Calculations on HfCl4 adsorbed on a full inhibitor layer of (dimethylamino)trimethylsilane (bound by SiMe3(NMe2) + H* → SiC3H9* + C2H7N; 2.0 per nm²) on β-Si₃N₄(0001) with 6.0 OH/nm² and 6.0 NH/nm² (1.50 nm² surface unit cell) with transition-state theory on optB88-vdW//r2SCAN+rVV10 (remark: not checked against measurements; the slab has a lower form; with estimated vibrations) yield a 150 °C rate constant for desorption as the intact molecule, as log10(k/s⁻¹) of 12.6. Calculations on Cr on the Ti site in TiSi₂ (Fddd, orthorhombic) (cell axes in order of increasing length a, b, c) with r2SCAN yield a ΔV_rel, 192-site supercell of -7.9 Å³, a shortest defect–Si distance of 2.49 Å and a Bader charge on the Cr point-defect atom of 0.50 e. With HSE06, we obtain for Pt on the In site in cubic InAs (F4̄3m, cubic) (remark: this method missed its lab check on levels) a ZPL for capture of a valence-band hole (initial charge state 0) of 0.25 eV, a lattice relaxation energy for hole capture by the 0 charge state of 0.14 eV, an average phonon energy ⟨ħω⟩ for hole trapping at a defect of charge 0 of 17 meV, a lower-bound estimate of the Huang–Rhys parameter S for hole trapping in charge state 0 of 8.3 and a classical hole capture barrier from the configuration coordinate diagram (initial charge 0) of 0.02 eV. With r2SCAN, we obtain for an In atom (neighbours O at 2.13, 2.22, 2.25, 2.27 and 2.36 Å; H at 1.91 Å; nearest metal Ga at 3.17 Å; 1.91 Å from the defect) at an O vacancy holding one H (charge +1; as H on metal; the missing O was bonded to 3 In and 1 Ga; nearest metals In at 2.1 Å, Ga at 2.2 Å, In at 2.3 Å, In at 2.7 Å and Zn at 3.0 Å) in amorphous phase of In-Ga-Zn-O with 4:1:1 cation stoichiometry (remark: not checked against measurements; a learned potential made the glass; without the cell's charged background, about 0.2 eV higher per unit of positive charge; with the core hole its sign may differ) an initial-state In 1s core-level binding energy shift relative to the In average in the defect-free film of 0.76 eV and an In 1s BE shift (initial state only, same atom, defective minus pristine) of 0.38 eV. With ωB97M-V/SMD//B3LYP-D4, we obtain for Si-H cleavage by OH⁻(aq) in SiHF₂-H (3 additional explicit water molecules, 1 M etchant, associative mechanism) (remark: this method missed its lab check; another path, with a much lower barrier, may be taken instead) a gas-phase electronic term ΔE‡_gas of the Gibbs energy of activation at 25 °C of 70.1 kJ mol⁻¹, a ΔΔG‡_solv (continuum model, 25 °C) of 17.3 kJ mol⁻¹, a zero-point energy contribution to the Gibbs free energy of activation at 25 °C of -12.7 kJ mol⁻¹, a thermal enthalpy part of the Gibbs energy barrier at 25 °C of -3.8 kJ mol⁻¹ and a -TΔS term in the Gibbs free energy barrier at 25 °C of 7.9 kJ mol⁻¹. Calculations on the complexation of aqueous [MoO₂(C₂H₄NO₂)(OH)(H₂O)] by C₂H₅NO₂ to form [MoO₂(C₂H₄NO₂)(C₂H₅NO₂)(OH)] with loss of H₂O (ligand, in any protonation state: glycinate) with r2SCAN-D4/SMD//B3LYP-D4 with 12 explicit outer waters (remark: not checked against measurements, and ωB97M-V/SMD's mean absolute error on binding constants is 1.8 log units) yield a decimal logarithm of the equilibrium constant K at 25 °C of 0.7. Calculations on the reaction O-H* + Ta(NMe2)5 → O-Ta(NMe2)4* + HNMe2 (Ta(NMe2)5 = pentakis(dimethylamido)tantalum) on amorphous Al2O3 with 7.2 OH per nm² (1.11 nm² cell, gas at 10 Pa) with transition-state theory on r2SCAN+rVV10 (remark: this method missed its lab check on sticking probabilities; crowded by its periodic images; includes a rearrangement of the surface; one patch of a glass that a learned potential made; other bonds change too; the slab has a lower form) yield an Arrhenius activation energy referenced to the adsorbed state at 250 °C of 0.29 eV, a log10 of the prefactor of the reaction from the adsorbed state in s⁻¹ at 250 °C of 15.1 and a log10[k(250 °C)/s⁻¹] for the adsorbed precursor state reacting of 12.3. Calculations on the band of the antisymmetric Mo-O stretch of O bonded to Mo and Zr (2 modes per cell) at the reacting site after the step O-H* + MoO2Cl2 → O-MoO2Cl* + HCl on hydroxylated monoclinic ZrO2(-111), with 4.5 bridging OH per nm² (1.3 nm² cell) with PBEsol (remark: the product may have lower forms) yield an avg. bond length (stretching bonds) of 1.778 Å. Calculations on the CH₃CH₂CH₂CH₃/Ir(211) adsorption system with detailed balance with unit sticking on r2SCAN+rVV10//rev-vdW-DF2 (remark: the same calculation in rev-vdW-DF2 missed its lab check on binding energies) yield a log10 of the rate constant for desorption in s⁻¹ at 200 °C of 6.5, a log10 of the rate constant for desorption in s⁻¹ at 300 °C of 8.0 and a log10 of the rate constant for desorption in s⁻¹ at 400 °C of 9.1. Calculations on a Zn vacancy in wurtzite ZnO (P6₃mc, hexagonal) (lowest formation energy configuration for each q) with HSE06 (remark: not checked against measurements) yield a minimum principal component of the elastic dipole tensor for q = 0 (positive = expansive) of 3.7 eV, a P2 (q = 0), elastic dipole tensor eigenvalue with P1 ≤ P2 ≤ P3 (positive for expansion) of 4.5 eV and a largest eigenvalue of the defect force-dipole tensor at charge 0 (positive when the defect expands the lattice) of 4.6 eV. With HSE06 (relaxed in HSE06), we obtain for an interstitial O₂ molecule in 1:1:2 amorphous In-Ga-Zn oxide (ratio In:Ga:Zn) (site: beside a void, form at q = 0: triplet O₂, metal bonds: none on either O) (remark: a learned potential made the glass; not checked against measurements, and a related check on crystals missed; one site in one model) a (-2/0) charge transition level below the CBM of 0.37 eV, a (-1/0) charge transition level below the CBM of 0.31 eV and a (-2/-1) charge transition level below the CBM of 0.42 eV. Calculations on an O atom (bonded to 4 Zn; 3.81 Å from the defect) at an O vacancy holding one H (charge +1; as H on metal; the missing O was bonded to 1 In and 3 Zn; nearest metals Zn at 1.9 Å, In at 2.1 Å, Zn at 2.3 Å, Zn at 2.8 Å and Zn at 3.2 Å) in amorphous In-Zn mixed oxide with a molar In-to-Zn ratio of 1:3 with r2SCAN (remark: not checked against measurements; a learned potential made the glass; without the cell's charged background, about 0.2 eV higher per unit of positive charge; with the core hole its sign may differ) yield an initial-state O 1s core-level binding energy shift relative to the O average in the defect-free film of -0.03 eV and an O 1s BE shift (initial state only, same atom, defective minus pristine) of -0.03 eV. Calculations on the reaction H2(g) + F* → H* + HF(g) (exchange with a surface group; the two bonds swap partners) at a surface Si atom on F-passivated Si(111) (surface cell area 1.15 nm²) with transition-state theory on rev-vdW-DF2//r2SCAN+rVV10 (remark: not checked against measurements) yield a lg(r/s⁻¹) per free surface site, gas → TS, 1 Torr, 400 °C of -11.4, a lg(r/s⁻¹) per free surface site, gas → TS, 1 Torr, 600 °C of -7.8, a lg(r/s⁻¹) per free surface site, gas → TS, 1 Torr, 800 °C of -5.5 and a lg(r/s⁻¹) per free surface site, gas → TS, 1 Torr, 1000 °C of -3.9. With ωB97M-V/SMD//B3LYP-D4, we obtain for the aqueous reaction of water with the SiBN model cluster Si(NH₂)₃-NHBH₂ that breaks the Si–N bond (associative reaction in pure water with 3 more waters included explicitly) (remark: this method missed its lab check) a Gibbs free energy of the reactant complex relative to the separated reactants at 25 °C of 14.7 kJ mol⁻¹, a free energy of the Si–O bond-forming transition state TS1 relative to the isolated reactants at 25 °C of 78.4 kJ mol⁻¹, a ΔG of the first intermediate (adduct) vs. separated reactants at 25 °C of -9.2 kJ mol⁻¹, a Gibbs free energy of TS2 (Si–O bond formation with H transfer) relative to the separated reactants at 25 °C of 73.0 kJ mol⁻¹, a free energy of intermediate 2 (an adduct) with respect to the isolated reactants at 25 °C of -9.9 kJ mol⁻¹ and a relative Gibbs energy of TS3 (Si-N scission and H transfer, 25 °C, separated reactants = 0) of 67.5 kJ mol⁻¹. With rev-vdW-DF2//r2SCAN+rVV10, we obtain for the reaction O-H* + HfCl4 → O-HfCl3* + HCl at a full inhibitor layer of (dimethylamino)trimethylsilane (bound by SiMe3(NMe2) + H* → SiC3H9* + C2H7N; 3.4 per nm²), less one molecule per cell, on a-InGaZnO₄ (6.9 OH/nm²) (1.16 nm² surface unit cell) (remark: not checked against measurements; from a constrained structure, not a true saddle; one patch of a glass that a learned potential made; the slab has a lower form; the top may be a constrained point on the way into the layer) a transition-state level, with the zero of energy at the separated reactants of -0.05 eV and a TS energy on the inhibited surface relative to that on the uninhibited surface, each at its best site of 1.39 eV. Calculations on the gas-phase dissociative electron attachment e⁻ + Zn(iPr)2 → Zn(iPr) + iPr⁻ with r2SCAN-D4//ωB97X-D3(BJ) (remark: not checked against measurements) yield a thermochemical reaction threshold ΔE(0 K) of 2.67 eV. Calculations on dissociative electron attachment to gas-phase TaCl₅(PH₃) producing TaCl₅⁻ and PH₃ with PBE0-D3(BJ)//ωB97X-D3(BJ) (remark: not checked against measurements) yield a thermochemical reaction threshold ΔE(0 K) of -1.81 eV. With B2GP-PLYP-D3(BJ)//ωB97X-D3(BJ), we obtain for gas-phase dissociative attachment (e + RhCl(OH) → OH⁻ + RhCl) (remark: not checked against measurements) a thermochemical reaction threshold ΔE(0 K) of 1.21 eV. Calculations on the gas-phase ion-pair formation e⁻ + In(CH2SiMe3)Cl2 → InCl2⁻ + CH2SiMe3⁺ (rearranged) + e⁻ with r2SCAN-D4//ωB97X-D3(BJ) (remark: not checked against measurements) yield a thermochemical reaction threshold ΔE(0 K) of 5.86 eV. Calculations on Li₂PdAl (F4̄3m, cubic) (DFT-r2SCAN optimised crystal structure) with r2SCAN + Boltzmann transport with a constant mean free path (remark: not checked against measurements) yield a transverse orbital magnetoresistance Δρ/ρ at Bλ = 100 T nm (averaged over three axes) of 0.44 %, a transverse orbital magnetoresistance Δρ/ρ at Bλ = 1000 T nm (averaged over three axes) of 18 %, an ordinary (orbital) longitudinal magnetoresistance averaged over three axes at a field–mean-free-path product of 100 T nm of 0.18 % and an ordinary (orbital) longitudinal magnetoresistance averaged over three axes at a field–mean-free-path product of 1000 T nm of 6.1 %. With PBEsol, we obtain for Pt₂Si (amorphous) (melt-quench model) (remark: even the perfect host changes shape in PBEsol, so it may not keep this structure; a learned potential made the glass) a typical distance from Si to the nearest atom of the same element of 3.18 Å, a typical d(Si–nearest Pt) of 2.36 Å and a typical distance from Pt to the nearest atom of the same element of 2.75 Å. Calculations on Ga2O3 (C2/m) (β-gallia-type structure, axes b < c < a, β = 104°, in tension along [10-1], other stresses relaxed) with RPBE (remark: past the first instability in r2SCAN) yield a true stress at 10% tensile strain of 4.19 GPa. With HSE06, we obtain for a Si vacancy near the interface of SiO2 on the polar faces of 4H-SiC (5.8 Å into the 4H-SiC from interface 1, the Si face, (0001), of 4H-SiC against SiO2, at a site bonded to 4 C) (remark: one site in one model; one charge is only metastable; this method missed its lab check; includes rebonding) an optical transition level for charge -3 → -2 above EV of 4H-SiC of 2.52 eV, a Franck-Condon relaxation energy in charge state -2 after the vertical transition from -3 of 0.62 eV and a configuration-coordinate difference ΔQ between the -2 and -3 charge states of 5.7 amu^½ Å. With RPBE//r2SCAN+rVV10, we obtain for the reaction Ag(CH3)* → Ag vacancy + Ag(CH3)(g) at a top Ag atom (originally bonded to 4 Cl) on AgCl(100) (1.81 nm² cell) (remark: not checked against measurements; includes a rearrangement of the surface; the whole slab distorted, so it may not be the real surface) an energy required for desorption of the etch product of 0.76 eV. Calculations on Zr in place of one Ru atom 4.2 Å below the Ru(0001) surface with BEEF-vdW on rescaled rev-vdW-DF2 geometries (remark: the same calculation in rev-vdW-DF2 missed its lab check on pure metals) yield an E_sub (Zr replacing Ru, solid Zr and Ru as references) of -0.33 eV. Calculations on gaseous MoCpMe(CO)3 (name: tricarbonyl(cyclopentadienyl)(methyl)molybdenum) with ωB97X-D3(BJ) yield a shortest Mo–C bond length (central atom to ligand) of 1.987 Å, a longest Mo–C distance from the central atom to a ligand of 2.364 Å, a smallest angle subtended at molybdenum by two bonded carbon atoms of 72 degrees, a largest C–Mo–C bond angle of 133 degrees, a minimum C–Mo–Cp angle of 110 degrees and a greatest angle between the Mo–C and Mo–Cp vectors of 126 degrees. With PBE0-D3(BJ)//ωB97X-D3(BJ), we obtain for the gas-phase oxidative addition Pt(PF3)3 + Si2H6 → Pt(SiH3)2(PF3)3 (remark: the same calculation in ωB97M-V missed its lab check on activation energies) an enthalpy barrier at 298 K with respect to the free reactants on the singlet potential energy surface of 7.4 kJ mol⁻¹. Calculations on an O atom (of a hydroxyl; neighbours Zn at 1.96 Å (which has 4 O), Zn at 1.97 Å (4 O); H at 0.967 Å; 0.97 Å from the defect) at interstitial H (charge -1; as a hydroxyl; nearest metals Zn at 2.4 Å, Zn at 2.4 Å, Zn at 2.6 Å, Zn at 2.8 Å and Zn at 2.9 Å) in amorphous In-Zn mixed oxide with a molar In-to-Zn ratio of 1:5 with r2SCAN (remark: such values missed their lab check; a learned potential made the glass; it may ionize in a larger cell; metals trap two of the electrons, and in HSE06 such forms are almost never as stable as charge +1; includes a lasting rearrangement of the glass) yield a ¹⁷O quadrupole coupling constant (C_Q) of -6.98 MHz and an electric field gradient asymmetry parameter of 0.32. Calculations on one CO molecule in a-SiCN:H with 21 at.% H (modeled as Si₄₆N₃₂C₂₆H₂₈) (bottleneck in one cell, ring of 9 Si + 4 C + 5 N, center 1.4 Å from the closest atom of the pristine glass, closest contact d(O–H) = 1.93 Å) with transition-state theory on r2SCAN+rVV10 (remark: not checked against measurements; the glass is a bond-switching model; for the intact gas, which may also react with the glass; uncertain by an order of magnitude or more; a real film may be far more permeable) yield a cell-specific log10 permeability (mol/(m s Pa), dilute gas, T = 25 °C) of -51.9, a cell-specific log10 permeability (mol/(m s Pa), dilute gas, T = 200 °C) of -38.5 and a cell-specific log10 permeability (mol/(m s Pa), dilute gas, T = 400 °C) of -31.7. With r2SCAN, we obtain for Re on the Hf site in monoclinic HfO₂ (P2₁/c, monoclinic) (total magnetic moment 3 μB for q = -2 and 2 μB for q = -3, metastable configuration at q = -3) (remark: one charge is never the lowest (negative U); the spin is unsure; one charge would lose its carrier to a band; such values missed their lab check) a relaxation energy in charge state -2, from the equilibrium geometry of charge state -3 of 0.92 eV, a Huang–Rhys S of the final charge state -2 after a vertical transition at the geometry of charge state -3 of 33, an effective harmonic phonon energy of the q = -2 potential energy curve in the -2/-3 configuration coordinate diagram of 21 meV and an effective harmonic phonon energy of the q = -3 potential energy curve in the -2/-3 configuration coordinate diagram of 18 meV. Calculations on one impact of a neutral 8 eV He atom on adsorbate-free W(100) (incident along the normal, on a line that passes 1.81 Å from W at the top and 1.89 Å from W at the top, slab at 0 K, at the moment of the greatest force on the projectile) with r2SCAN+rVV10 on r2SCAN geometries (remark: not checked against measurements; one trajectory, not a mean) yield a potential energy U, with U = 0 for the slab at rest and the projectile infinitely far away of 7.36 eV. Calculations on a single Cl-for-O substitution in an amorphous oxide with cation composition In:Ga:Zn = 1:2:1 (at an O site with original bond lengths of 1.93, 1.94 and 2.01 Å (Zn–O) and 2.02 Å (Ga–O)) with HISS (remark: a learned potential made the glass; not checked against measurements; one site in one model) yield a (-1/+1) charge transition level below the CBM of -0.97 eV.